Simulation summary

rev-vdW-DF2 predicts that the reaction MoCl4* → MoCl3* + Cl* on Mo(110) precovered with 5.3 H per nm² (1.12 nm² cell) (remark: this method missed its lab check on clean surfaces' barriers; the barrier may be too low, as DFT didn't follow the whole path; any barrier to entering the layer is left out) has a saddle-point energy with respect to the gaseous reactant of -5.43 eV.
RPBE//rev-vdW-DF2 predicts that breakdown of Ru(CO)5* into Ru(CO)4* and CO* on an Ru(0001) surface carrying a preadsorbed O layer of 5.0 atoms per nm² (surface cell area 1.59 nm²) (remark: the top lies below the separated reactants or products) has a saddle-point energy with respect to the gaseous reactant of -1.17 eV and a change in apparent activation energy relative to the clean surface, both measured from the gas phase of 1.07 eV.